Simulation summary

Q: What does r²SCAN give for polar orthorhombic (Pca21) HfO2 with Ca on 3.12% of the cation sites and compensating vacancies on 1.56% of the O sites ((001) film at +1% biaxial strain, one quasi-random Hf31CaO63 cell, single domain, axis 1 the long one and 3 along the polarization as counted from fluorite) (remark: not checked against measurements)?
A: The piezoelectric coefficient e33 is -1.52 C/m², the piezoelectric coefficient e31 is -2.31 C/m², the piezoelectric coefficient e32 is -1.60 C/m², the piezoelectric coefficient e15 is -0.44 C/m² and the piezoelectric coefficient e24 is 0.47 C/m².

Task: estimate the r²SCAN result for an O atom (neighbours Ga at 1.87 Å (which has 4 O), Ga at 1.91 Å (5 O), Ga at 1.92 Å (5 O); 2.34 Å from the defect) at interstitial H (charge 0; as H on metal; nearest metals Zn at 1.7 Å, Zn at 2.6 Å, Ga at 2.9 Å, Ga at 3.2 Å and Zn at 3.3 Å) in a-InGaZnO (In:Ga:Zn = 1:2:1) (remark: a learned potential made the glass; the structure isn't a minimum in HSE06; this form is never the stable one in HSE06).
Answer: integrated s spin density within the atom's PAW sphere 0.003 electrons and np↑ − np↓ within the atomic PAW sphere 0.045 electrons